Task: estimate the r2SCAN result for the potassium zirconium fluoride KZrF5 in Immm, no. 71.
Answer: a 4.188 Å, b lattice parameter 7.417 Å, lattice constant c 9.117 Å, density 2.642 g/cc and mean nearest-neighbour (NN) spacing 2.084 Å

Task: estimate the PBEsol result for the cadmium mercury zinc sulfide Cd2Hg2ZnS5 in Imm2, no. 44.
Answer: ΔEf -0.49 eV per atom

Task: estimate the PBEsol result for MgScPdNi in F-43m.
Answer: ΔEf -0.56 eV per atom

Task: estimate the r2SCAN+rVV10 result for ordered Sn0.2Ge0.6Si0.2 in Imm2, no. 44.
Answer: ΔEf 0.06 eV per atom

Q: What does PET-OMAD-S (machine-learned potential) give for SrGe2Te3 in P-3m1?
A: The incompressibility is 44 GPa.

Task: estimate the r2SCAN result for the scandium gallium aluminum nitride ScGaAl2N4 in R3m, no. 160 ((0001)-plane biaxial strain: +1.5%).
Answer: volume per atom 11.9 Å^3/atom

Q: What does SOGGA11 give for intermetallic AgIr2Sn2 in P-3m1, no. 164?
A: The ΔEf is -0.14 eV per atom.

Task: estimate the PBEsol result for the gallium scandium indium nitride GaScIn2N4 in Cm, no. 8.
Answer: ΔEf -0.44 eV per atom

Task: estimate the PBEsol result for the rubidium magnesium zinc fluoride Rb2MgZnF6 in Fm-3m, no. 225.
Answer: total (electronic + ionic) dielectric constant 7.0

Q: What does evGW0@PBEsol give for the cesium zinc bismuth fluoride CsZnBiF6 in P312, no. 149 (under biaxial strain of -1.5% in the (10-10) plane, other dimensions fixed)?
A: The theoretical lowest direct band-gap energy E_dir is 8.061 eV.

Task: estimate the PBEsol+SOC result for the copper cadmium zinc oxide CuCdZnO3 in P-3m1, no. 164.
Answer: density of states within about 0.4 eV of the Fermi energy 0.414 states/eV per atom, largest atomic spin magnetic moment 0.561 μ_B and largest single-atom μ_orb (magnitude) 0.075 μ_B

Q: What does r2SCAN give for InGa5P4As2 in P3m1, no. 156?
A: The volume per atom is 21.9 Å^3/atom.

Task: estimate the r2SCAN result for intermetallic ZrIr2Ga in I4/mmm, no. 139 (remark: without LO-TO splitting).
Answer: highest optical phonon frequency at Γ 236 1/cm

Task: estimate the PET-OMAD-S (machine-learned potential) result for ordered YSe0.75S0.25 in Pm-3m, no. 221.
Answer: ΔEf -1.92 eV per atom

Q: What does SevenNet-0 (machine-learned potential) give for the silver zinc vanadium oxide AgZnVO4 in I-4, no. 82?
A: The G_Hill is 12.92 GPa, the E_VRH is 35.95 GPa, the elastic stiffness constant C11 is 72.20 GPa, the elastic stiffness constant C12 is 43.76 GPa, the elastic stiffness constant C13 is 49.95 GPa and the elastic stiffness constant C33 is 62.99 GPa.

Q: What does optB86b-vdW give for the titanium gallium nitride Ti2GaN in R-3m, no. 166 (20 GPa)?
A: The volume per atom is 11.7 Å^3/atom.

Q: What does HSE06 give for intermetallic LiZr3 in Cmcm, no. 63?
A: The theoretical energy gap is 0.00 eV.

Q: What does r2SCAN give for CdBe3S3Se in Pmm2, no. 25 (uniaxial strain ∥ [100]: -1.5%)?
A: The minimum optical phonon frequency ω_min at the Γ point (imaginary modes negative) is 67.40 1/cm.

Task: estimate the PET-OMAD-S (machine-learned potential) result for ordered PtSi0.5Ge0.5 in Pmc21, no. 26.
Answer: volume per atom 15.5 Å^3/atom

Q: What does PBEsol give for LaEuPo2 in P4/mmm, no. 123?
A: The net magnetization is 1.75 Bohr magnetons per atom.

Task: estimate the PBEsol result for Mg2Hg2Te3Se in Fmm2, no. 42.
Answer: ΔEf -0.52 eV per atom

Task: estimate the EAM (force field) result for Zr2Co2Ag in Immm (on the lattice of Zr2Co2Cu).
Answer: minimum optical phonon frequency ω_min at the Γ point (imaginary modes negative) 42.53 1/cm

Task: estimate the LDA result for the lithium beryllium arsenide LiBeAs in P63mc, no. 186.
Answer: CBM effective mass 0.34 m0

Q: What does AM05 give for RbB3S5 in P1 (remark: doubtful)?
A: The direction-averaged hole mass mh (harmonic mean) is 2.729 m0.

Task: estimate the PBEsol result for intermetallic Ba4ZnAl in P4/mmm, no. 123.
Answer: volume per atom 41.2 Å^3/atom

Q: What does LDA give for AgNb2B6 in P6/mmm?
A: The density of states within about 0.2 eV of the Fermi energy is 0.327 states/eV per atom.

Q: What does r2SCAN give for Hg3CdSeTe3 in Pmm2, no. 25?
A: The volume per atom is 33.9 Å^3/atom.

Q: What does PBEsol give for intermetallic CdPtAl5 in P4/mmm, no. 123?
A: The density of states within about 0.2 eV of the Fermi energy is 0.402 states/eV per atom, the elastic stiffness constant C11 is 126.2 GPa, the elastic stiffness constant C12 is 70.30 GPa, the elastic stiffness constant C13 is 81.30 GPa, the elastic stiffness constant C33 is 117.2 GPa and the elastic stiffness constant C44 is -7.98 GPa.

Task: estimate the PBEsol result for the barium scandium copper telluride BaScCuTe3 in P21/m, no. 11 (remark: without LO-TO splitting).
Answer: highest optical phonon frequency at Γ 232 1/cm

Q: What does revTPSS give for In3AlSb3As in Pmm2 (remark: doubtful: it includes the strain energy of another functional's geometry)?
A: The ΔEf is -0.07 eV per atom.

Q: What does HSE06 give for Ba3GeS2O3 in R3m?
A: The theoretical energy gap is 3.92 eV.

Q: What does PBEsol give for ScZrN in P-6m2?
A: The incompressibility is 127 GPa.